Calculated properties

Formula & System & Theory & Distance from the Cl atom to its nearest neighbour, Se (charge +1) [Å] \\
\hline
paraguanajuatite (Bi$_{2}$Se$_{3}$) & Cl at an interstitial site & DD-RSH-CAM & 2.64 \\